Simulation summary

| compound | space group | theory | E_vac − E_VBM [eV] |
|---|---|---|---|
| SnGe₂F₈(101) surface | P2₁/c | r2SCAN+rVV10 | 7.69 |